According to ωB97M-V//ωB97X-D3(BJ), gaseous SbCl3(OH2) (name: aquatrichloroantimony) has a Sb 5p weight in the excess-electron MO of the fragmented anion of 76 %, a Cl 3p weight in the excess-electron MO of the fragmented anion of 21 % and an excess-electron orbital RMS radius, dissociated anion of 1.9 Å.